DD-PBE0 on HSE06 geometries gives a substitutional Mn impurity at the Si site in sinoite (Si2N2O) (charge state -2, total spin 5/2, approximate point group C1) a total manganese spin population of 4.57 electrons, a total nitrogen spin population of 0.24 electrons, a total oxygen spin population of 0.11 electrons and a total silicon spin population of 0.09 electrons.